Computed values

With r2SCAN, we obtain for the magnesium palladium oxide Mg2PdO4 (Imma, No. 74) a vibrational free energy (50 K) of 76 meV/atom, a vibrational free energy (100 K) of 75 meV/atom, a vibrational free energy (200 K) of 70 meV/atom, a vibrational free energy (298 K) of 58 meV/atom, a vibrational free energy (600 K) of -12 meV/atom and a vibrational free energy (1000 K) of -159 meV/atom.
Calculations on the hafnium silicide Hf5Si4 (P4_12_12, No. 92) with r2SCAN yield a vibrational free energy (50 K) of 39 meV/atom, a vibrational free energy (100 K) of 36 meV/atom, a vibrational free energy (200 K) of 20 meV/atom, a vibrational free energy (298 K) of -5 meV/atom, a vibrational free energy (600 K) of -126 meV/atom and a vibrational free energy (1000 K) of -344 meV/atom.
With r2SCAN, we obtain for the Ca-Zn compound CaZn (Cmcm, No. 63) a vibrational free energy (50 K) of 22 meV/atom, a vibrational free energy (100 K) of 16 meV/atom, a vibrational free energy (200 K) of -8 meV/atom, a vibrational free energy (298 K) of -44 meV/atom, a vibrational free energy (600 K) of -200 meV/atom and a vibrational free energy (1000 K) of -466 meV/atom.
With r2SCAN, we obtain for pseudowollastonite (CaSiO3) (C2/c, No. 15) a vibrational free energy (50 K) of 83 meV/atom, a vibrational free energy (100 K) of 82 meV/atom, a vibrational free energy (200 K) of 74 meV/atom, a vibrational free energy (298 K) of 59 meV/atom, a vibrational free energy (600 K) of -20 meV/atom and a vibrational free energy (1000 K) of -176 meV/atom.
Calculations on MgB4O7 (Cmcm, No. 63) with r2SCAN yield a vibrational free energy (50 K) of 125 meV/atom, a vibrational free energy (100 K) of 124 meV/atom, a vibrational free energy (200 K) of 122 meV/atom, a vibrational free energy (298 K) of 116 meV/atom, a vibrational free energy (600 K) of 73 meV/atom and a vibrational free energy (1000 K) of -31 meV/atom.
With r²SCAN+U, we obtain for SrLaMnTaO6 (Pc) a vibrational free energy (50 K) of 56 meV/atom, a vibrational free energy (100 K) of 53 meV/atom, a vibrational free energy (200 K) of 42 meV/atom, a vibrational free energy (298 K) of 22 meV/atom, a vibrational free energy (600 K) of -78 meV/atom and a vibrational free energy (1000 K) of -268 meV/atom.
Calculations on the manganese indium fluoride MnIn2F6 (P-1, No. 2) with r²SCAN+U yield a vibrational free energy (50 K) of 41 meV/atom, a vibrational free energy (100 K) of 38 meV/atom, a vibrational free energy (200 K) of 23 meV/atom, a vibrational free energy (298 K) of -2 meV/atom, a vibrational free energy (600 K) of -119 meV/atom and a vibrational free energy (1000 K) of -333 meV/atom.
Calculations on AgCuSb2Se4 (C2) with r²SCAN+rVV10 yield a vibrational free energy (50 K) of 19 meV/atom, a vibrational free energy (100 K) of 11 meV/atom, a vibrational free energy (200 K) of -18 meV/atom, a vibrational free energy (298 K) of -59 meV/atom, a vibrational free energy (600 K) of -228 meV/atom and a vibrational free energy (1000 K) of -513 meV/atom.
Calculations on the lanthanum phosphide LaP5 (P2_1/m, No. 11) with r2SCAN yield a vibrational free energy (50 K) of 47 meV/atom, a vibrational free energy (100 K) of 44 meV/atom, a vibrational free energy (200 K) of 30 meV/atom, a vibrational free energy (298 K) of 7 meV/atom, a vibrational free energy (600 K) of -104 meV/atom and a vibrational free energy (1000 K) of -309 meV/atom.
With r²SCAN+U, we obtain for MnTaO4 (P-1) a vibrational free energy (50 K) of 71 meV/atom, a vibrational free energy (100 K) of 70 meV/atom, a vibrational free energy (200 K) of 62 meV/atom, a vibrational free energy (298 K) of 47 meV/atom, a vibrational free energy (600 K) of -33 meV/atom and a vibrational free energy (1000 K) of -195 meV/atom.
With r2SCAN, we obtain for 14H-SiC (P3m1, No. 156) a vibrational free energy (50 K) of 112 meV/atom, a vibrational free energy (100 K) of 112 meV/atom, a vibrational free energy (200 K) of 110 meV/atom, a vibrational free energy (298 K) of 104 meV/atom, a vibrational free energy (600 K) of 58 meV/atom and a vibrational free energy (1000 K) of -51 meV/atom.
Calculations on the gold sulfide AuS (C2/m, No. 12) with r²SCAN+rVV10 yield a vibrational free energy (50 K) of 35 meV/atom, a vibrational free energy (100 K) of 29 meV/atom, a vibrational free energy (200 K) of 7 meV/atom, a vibrational free energy (298 K) of -25 meV/atom, a vibrational free energy (600 K) of -164 meV/atom and a vibrational free energy (1000 K) of -408 meV/atom.